Compound; Space group; Functional; Remark; Result
beta-BaZn2As2; -; GW (G₀W₀@HSE06); -; "computed Eg (direct) 1.14 eV; quasiparticle renormalization factor Z at the VBM 0.78; quasi-particle pole strength at the conduction band bottom 0.80"
Co7Ni2; P-31m; r²SCAN; -; "position of the reflectivity dip 490 nm; reflectance at the dip 58 %"
monoclinic Ca3In2Ge4; C2/m; r²SCAN; -; "bare plasma frequency ωpl 1.55 eV; root-mean-square Fermi velocity 4.28 ×10⁵ m/s; bulk resistivity × electron mean free path 96.8 ×10⁻¹⁶ Ω m²; lowest plasma frequency ωp 0.65 eV; maximum Drude plasma frequency 2.27 eV; ρλ product along the best axis 52.4 ×10⁻¹⁶ Ω m²"
rhombohedral Ba5La3S8; R-3m; r2SCAN+rVV10; metallic, and in good metals electrons carry most of the heat; "B/G 1.80; longitudinal sound velocity 4.66 km/s; shear wave velocity 2.63 km/s; average elastic wave velocity vm 2.93 km/s; ΘD 283 K; glass limit of κ_lat 0.58 W/m-K"
orthorhombic La2Mg4RhCu; Amm2; r²SCAN; -; "shear modulus of elasticity 24.1 GPa; elastic modulus 62.5 GPa; Poisson's coefficient ν 0.30; mass density 4.84 g/cc; B 51.1 GPa; universal anisotropy factor AU 1.9"
monoclinic AgTa2Te4; Pm; r2SCAN+rVV10; -; "shear modulus of elasticity 26.4 GPa; elastic modulus 68.9 GPa; Poisson's coefficient ν 0.31; mass density 9.06 g/cc; B 58.0 GPa; universal anisotropy factor AU 1.4"
orthorhombic Co2Rh3Pt2; Cmmm; r²SCAN; -; magnetization M 0.0 μB/atom
trigonal BaScIrO6; P312; r²SCAN; -; energy offset ΔE to the next same-spin valence band 0.01 eV
cubic Ta3Al2C; P4_132; r²SCAN; -; "shear modulus of elasticity 134 GPa; elastic modulus 334 GPa; Poisson's coefficient ν 0.25; mass density 11.5 g/cc; B 219 GPa; universal anisotropy factor AU 0.07"
monoclinic KTl2BSe3; P2_1/m; r2SCAN+rVV10 shifted to the HSE06 gap; -; "n(0) 2.68; ε∞ 7.20; 589 nm refractive index 3.15; static electronic birefringence 0.373; birefringence at a wavelength of 589 nm 0.797; photon energy at which the direct absorption coefficient reaches 1 μm⁻¹ 2.06 eV"
ScTaS4; P2/m; r2SCAN+rVV10 shifted to the HSE06 gap; -; "principal refractive index at 589 nm (axis inclined 25° to c) 3.37; real part of the refractive index at 589 nm with the electric field 26° off the a axis 4.31; refractive index for 589 nm light polarised parallel to the b-axis 4.54"
hexagonal ScRuGa; P-62m; r²SCAN; -; "Ru–Ga nearest-neighbor distance 2.52 Å; Sc–Ga nearest-neighbor distance 2.72 Å"